| formula | space group | functional | net moment [μB per atom] |
|---|---|---|---|
| Ti3B4Sb | P-6m2 | r2SCAN | 0.0 |
| Zn(HCO2)2 | P2_1/c | r2SCAN | 0.0 |
| Cs2YSe6 | R-3 | r2SCAN+rVV10 | 0.1 |
| Co2H | Pn-3m | r2SCAN | 1.0 |
| Na3PSe3S | R3m | r2SCAN+rVV10 | 0.0 |
| InTiTaO6 | Pc | HSE06 | 0.0 |
| Na5Sb2H | R3m | r2SCAN | 0.0 |
| CaTh3As4 | P4/mmm | r2SCAN | 0.0 |
| TiO(SO4) | P21/c | r2SCAN+rVV10 | 0.0 |
| MoP3 | P2_1/m | r2SCAN | 0.0 |
| vacancy-ordered double perovskite cesium zirconium iodide | - | r2SCAN | 0.0 |
| NaAuTe | Pmma | r2SCAN | 0.0 |
| CuBe4As3 | Ibca | r2SCAN | 0.0 |
| V2IrB2 | Cmmm | r2SCAN | 0.0 |
| LiBi2SbO6 | R3 | PBEsol | 0.0 |
| LiYGe | P-62m | r2SCAN | 0.0 |